Computed values

When an In atom (bonded to 5 O; 2.49 Å from the defect) at interstitial H (charge -1; as a hydroxyl; nearest metals In at 2.5 Å, In at 2.5 Å, In at 2.8 Å, In at 3.0 Å and In at 3.1 Å) in amorphous indium gallium oxide with an atomic In:Ga ratio of 3:1 is calculated with LAK on r²SCAN geometries (remark: such values missed their lab check, which had only other elements; a learned potential made the glass; it may ionize in a larger cell; metals trap two of the electrons, and in HSE06 such forms are almost never as stable as charge +1; includes a lasting rearrangement of the glass; the sign means little, as η is near 1), the ¹¹⁵In quadrupole coupling C_Q (eQV_zz/h) is -172 MHz.
When an In atom (bonded to 6 O; 2.89 Å from the defect) at interstitial H (charge +1; as a hydroxyl; nearest metals In at 2.6 Å, In at 2.7 Å, In at 2.9 Å, In at 3.0 Å and In at 3.2 Å) in amorphous indium zinc oxide with an atomic In:Zn ratio of 5:1 is calculated with LAK on r²SCAN geometries (remark: such values missed their lab check, which had only other elements; a learned potential made the glass; the sign means little, as η is near 1), the ¹¹⁵In quadrupole coupling C_Q (eQV_zz/h) is 181 MHz.
We ran LAK on r²SCAN geometries on an In atom (neighbours O at 2.06, 2.10, 2.28 and 2.33 Å; H at 1.72 Å; nearest metal Zn at 3.06 Å; 1.72 Å from the defect) at an O vacancy holding two H (charge +2; as one H on metal and a hydroxyl; the missing O was bonded to 2 In and 2 Zn; nearest metals In at 2.0 Å, Zn at 2.5 Å, In at 2.8 Å, Zn at 3.1 Å and Zn at 3.5 Å) in In-Ga-Zn oxide (amorphous, 1:1:2 metal atomic ratio) (remark: such values missed their lab check, which had only other elements; a learned potential made the glass; the sign means little, as η is near 1) and found that its ¹¹⁵In quadrupole coupling C_Q (eQV_zz/h) is -351 MHz and its asymmetry parameter of the nuclear quadrupole interaction is 0.95.
We ran HSE06 on r²SCAN geometries on an In atom (bonded to 6 O; 2.83 Å from the defect) at interstitial H (charge +1; as a hydroxyl; nearest metals Ga at 2.4 Å, In at 2.7 Å, Ga at 2.8 Å, In at 2.8 Å and In at 2.8 Å) in In-Ga-Zn oxide (amorphous, 4:2:3 metal atomic ratio) (remark: such values missed their lab check, which had only other elements; a learned potential made the glass) and found that its ¹¹⁵In quadrupole coupling C_Q (eQV_zz/h) is -153 MHz.
When an In atom (with a share of the trapped electrons; neighbours O at 2.16, 2.18, 2.22 and 2.26 Å; nearest metal In at 2.80 Å; 3.87 Å from the defect) at interstitial H (charge -1; as a hydroxyl; nearest metals In at 2.6 Å, In at 2.7 Å, Zn at 2.8 Å, Ga at 2.8 Å and Zn at 3.2 Å) in In-Ga-Zn oxide (amorphous, 2:1:1 metal atomic ratio) is calculated with HSE06 on r²SCAN geometries (remark: such values missed their lab check, which had only other elements; a learned potential made the glass; it may ionize in a larger cell; metals trap two of the electrons, and in HSE06 such forms are almost never as stable as charge +1), the ¹¹⁵In quadrupole coupling C_Q (eQV_zz/h) is -308 MHz and the asymmetry parameter of the nuclear quadrupole interaction is 0.79.
When an In atom (bonded to 6 O at 2.11 to 2.40 Å) (the lower in coupling of 2 such) in In-Ga-Zn oxide (amorphous, 5:1:3 metal atomic ratio) (quenched sample no. 1, free of defects) is calculated with r²SCAN with semicore states (remark: such values missed their lab check, which had only other elements; a learned potential made the glass; the sign means little, as η is near 1), the ¹¹⁵In quadrupole coupling C_Q (eQV_zz/h) is -59 MHz.
We ran LAK on r²SCAN geometries on an In atom (bonded to 5 O at 2.07 to 2.31 Å) in In-Ga-Zn oxide (amorphous, 2:2:1 metal atomic ratio) (quenched sample no. 5, free of defects) (remark: such values missed their lab check, which had only other elements; a learned potential made the glass) and found that its ¹¹⁵In quadrupole coupling C_Q (eQV_zz/h) is 87 MHz.
We ran HSE06 on r²SCAN geometries on an In atom (with a share of the trapped electrons; neighbours O at 2.08, 2.20 and 2.32 Å; nearest metal In at 3.14 Å; 1.65 Å from the defect) at an O vacancy (charge 0; the missing O was bonded to 2 In and 1 Ga; nearest metals In at 1.7 Å, In at 1.8 Å, Ga at 2.4 Å, In at 3.0 Å and Ga at 3.4 Å) in amorphous In-Ga-Zn oxide (In:Ga:Zn = 3:2:1) (remark: such values missed their lab check, which had only other elements; a learned potential made the glass) and found that its ¹¹⁵In quadrupole coupling C_Q (eQV_zz/h) is -356 MHz and its asymmetry parameter of the nuclear quadrupole interaction is 0.87.
When an In atom (bonded to 5 O at 2.07 to 2.16 Å) in amorphous In-Zn oxide (In:Zn = 1:3) (defect-free, quenched sample 2) is calculated with r²SCAN with semicore states (remark: such values missed their lab check, which had only other elements; a learned potential made the glass), the ¹¹⁵In quadrupole coupling C_Q (eQV_zz/h) is 112 MHz.
When an In atom (bonded to 5 O at 2.09 to 2.16 Å) in a-InGaZnO4 at a low density of 5.53 g/cm³ (quenched sample no. 4, free of defects) is calculated with HSE06 on r²SCAN geometries (remark: such values missed their lab check, which had only other elements; a learned potential made the glass), the ¹¹⁵In quadrupole coupling C_Q (eQV_zz/h) is 229 MHz.
We ran HSE06 on r²SCAN geometries on an In atom (bonded to 7 O; to 6 O without the defect; 3.56 Å from the defect) at an O vacancy holding one H (charge -1; as H on metal; the missing O was bonded to 3 In and 1 Ga; nearest metals Ga at 1.7 Å, In at 1.8 Å, In at 2.5 Å, Ga at 3.6 Å and Ga at 3.7 Å) in amorphous indium gallium oxide with an atomic In:Ga ratio of 1:1 (remark: such values missed their lab check, which had only other elements; a learned potential made the glass; metals trap two of the electrons, and in HSE06 such forms are almost never as stable as charge +1) and found that its ¹¹⁵In quadrupole coupling C_Q (eQV_zz/h) is 231 MHz.
We ran HSE06 on r²SCAN geometries on an In atom (bonded to 6 O; to 5 O without the defect; 2.76 Å from the defect) at interstitial H (charge -1; as a hydroxyl; nearest metals Zn at 2.3 Å, Zn at 2.5 Å, In at 2.8 Å, In at 2.8 Å and Zn at 2.9 Å) in amorphous In-Ga-Zn oxide (In:Ga:Zn = 3:1:2) (remark: such values missed their lab check, which had only other elements; a learned potential made the glass; it may ionize in a larger cell; metals trap two of the electrons, and in HSE06 such forms are almost never as stable as charge +1) and found that its ¹¹⁵In quadrupole coupling C_Q (eQV_zz/h) is -363 MHz.